Computed values

Calculations on zinc substituting for copper (Zn_Cu) in θ-Ga2Cu (1 out of 8) with WC yield a density of states within about 0.4 eV of the Fermi energy of 0.266 states/eV per atom. With DFT-PBEsol, we obtain for a neutral Zr interstitial in Hf2ZrRh (P4/mmm) (32-atom cell) a density of states within about 0.4 eV of the Fermi energy of 0.935 states/eV per atom. Calculations on TaTi5C4Si2 (P-3m1) with r2SCAN+SOC yield a density of states within about 0.4 eV of the Fermi energy of 0.307 states/eV per atom. With DFT-HSE06, we obtain for a neutral interstitial oxygen atom (O_i) in ZrScMg (P4/nmm) (24-atom simulation cell) a density of states within about 0.4 eV of the Fermi energy of 0.666 states/eV per atom. With HISS, we obtain for InCuPd4 (C2/m) a density of states within about 0.4 eV of the Fermi energy of 0.244 states/eV per atom. With DFT-r2SCAN, we obtain for gallium substituting for tin (Ga_Sn) in SnMnFe2N (P4/mmm) (25% Ga substitution) (remark: doubtful) a density of states within about 0.4 eV of the Fermi energy of 0.636 states/eV per atom, a DOS spin polarization near EF of -48.42 % and a total spin moment ms of the cell of 32.6 μB. With DFT-r2SCAN, we obtain for chromium substituting for germanium (Cr_Ge) in full-Heusler Co2MnGe (1 out of 8) a density of states within about 0.4 eV of the Fermi energy of 0.404 states/eV per atom, a DOS spin polarization near EF of 72.78 %, a total spin moment ms of the cell of 42.01 μB and a highest spin magnetic moment among all atomic sites of 3.270 μB. Calculations on vanadium substituting for titanium (next to 4 Pt, 4 Ti and 4 Zn) in ZnPt2Ti3 (Pmma) (1 out of 12) with HISS yield a density of states within about 0.4 eV of the Fermi energy of 0.287 states/eV per atom, a DOS spin polarization near EF of -8.13 % and a highest spin magnetic moment among all atomic sites of 2.437 μB. Calculations on In8GaBi2 (Immm) with vdW-DF3-opt1 yield a density of states within about 0.4 eV of the Fermi energy of 0.463 states/eV per atom. With DFT-HSE06, we obtain for a neutral sulfur vacancy defect (Vac_S) (site 8 of 8) in WNbTa2S8 (P3m1) (48-atom simulation cell) (remark: doubtful: the cells may differ in a second way, such as a distortion that only some of them made, so their differences needn't come from the stated change) a density of states within about 0.4 eV of the Fermi energy of 0.398 states/eV per atom. With DFT-r2SCAN, we obtain for Zn substituting for Ag in CaYAgCu (F-43m) (1 in 8) a density of states within about 0.4 eV of the Fermi energy of 0.670 states/eV per atom. Calculations on a neutral nickel vacancy defect (Vac_Ni) in Cu7Ni2 (P-31m) (27-atom simulation cell) with HISS yield a density of states within about 0.4 eV of the Fermi energy of 0.266 states/eV per atom.